- lithium yttrium copper phosphide (LiYCu2P2) (P-3m1, trigonal), r2SCAN structure: PBEsol + Boltzmann transport with a constant mean free path (remark: the same calculation in r2SCAN missed its lab check) ordinary RH at 295 K (H ∥ a, low-field limit, negative if electron-like) -19.5 ×10⁻¹⁰ m³/C, RH (ordinary, B → 0, B ∥ c, T = 295 K, negative if electron-like) 12.8 ×10⁻¹⁰ m³/C, direction-averaged initial slope dρ_H/dB of the ordinary Hall resistivity at 295 K (negative if electron-like) -8.75 ×10⁻¹⁰ m³/C
- molybdenum cobalt boride (MoCo2B4) (Immm, orthorhombic), r2SCAN structure, axes a < b < c: HSE06 + Boltzmann transport with a constant mean free path (remark: the same calculation in r2SCAN missed its lab check; a component's sign depends on the scattering that is assumed) ordinary RH at 295 K (H ∥ a, low-field limit, negative if electron-like) -1.23 ×10⁻¹⁰ m³/C, ordinary Hall coefficient for B ∥ b and ωcτ ≪ 1 at 295 K (RH < 0 for electrons) -2.33 ×10⁻¹⁰ m³/C, RH (ordinary, B → 0, B ∥ c, T = 295 K, negative if electron-like) -0.986 ×10⁻¹⁰ m³/C, direction-averaged initial slope dρ_H/dB of the ordinary Hall resistivity at 295 K (negative if electron-like) -1.51 ×10⁻¹⁰ m³/C
- epsilon-Cu3Sn (Pmmn, orthorhombic), axes a < c < b: r²SCAN + Boltzmann transport with electron-phonon scattering (remark: this method missed its lab check on Hall coefficients for a constant mean free path) ordinary RH at 295 K (H ∥ a, low-field limit, negative if electron-like) 0.181 ×10⁻¹⁰ m³/C, ordinary Hall coefficient for B ∥ b and ωcτ ≪ 1 at 295 K (RH < 0 for electrons) 0.499 ×10⁻¹⁰ m³/C, RH (ordinary, B → 0, B ∥ c, T = 295 K, negative if electron-like) 1.27 ×10⁻¹⁰ m³/C, direction-averaged initial slope dρ_H/dB of the ordinary Hall resistivity at 295 K (negative if electron-like) 0.650 ×10⁻¹⁰ m³/C, phonon-limited Hall mobility at 295 K from direction-averaged transport coefficients 11 cm²/Vs
- Ca2MgPd2 intermetallic (Immm, orthorhombic), r2SCAN structure, axes a < b < c: r²SCAN + Boltzmann transport with a constant relaxation time (remark: this method missed its lab check on Hall coefficients for a constant mean free path; the mean Hall coefficient's sign depends on the scattering that is assumed) ordinary RH at 295 K (H ∥ a, low-field limit, negative if electron-like) 0.060 ×10⁻¹⁰ m³/C, ordinary Hall coefficient for B ∥ b and ωcτ ≪ 1 at 295 K (RH < 0 for electrons) -0.695 ×10⁻¹⁰ m³/C, RH (ordinary, B → 0, B ∥ c, T = 295 K, negative if electron-like) 0.288 ×10⁻¹⁰ m³/C, direction-averaged initial slope dρ_H/dB of the ordinary Hall resistivity at 295 K (negative if electron-like) -0.116 ×10⁻¹⁰ m³/C